{"formula": "BiSb3SeTe5", "case": "sheet, uniaxially strained in-plane by +4%, normal to a shortest lattice vector, remaining dimensions unchanged", "xc": "r2SCAN", "effective mass of electrons [m₀]": 0.12}
{"formula": "Cd4SnSiO8", "sg": "#156", "xc": "BLYP+D3", "effective mass of electrons [m₀]": 0.21}
{"formula": "GaAl3P3As", "sg": "#160", "xc": "LDA", "effective mass of electrons [m₀]": 0.33}
{"formula": "C5H8NO3PS", "sg": "P21/c", "xc": "rVV10", "remark": "doubtful", "effective mass of electrons [m₀]": 7.66}
{"formula": "Pb3Nb2O8", "sg": "#166", "case": "using the Ba3Nb2O8 cell parameters", "xc": "TASK", "effective mass of electrons [m₀]": 1.84}
{"formula": "PbSnSeTe", "sg": "#186", "xc": "HLE17", "effective mass of electrons [m₀]": 0.40}
{"formula": "CaPdO3", "sg": "#194", "xc": "PBEsol", "effective mass of electrons [m₀]": 0.88}
{"formula": "CI2Se4", "sg": "#33", "case": "pressurized to 2 GPa", "xc": "rVV10", "effective mass of electrons [m₀]": 0.37}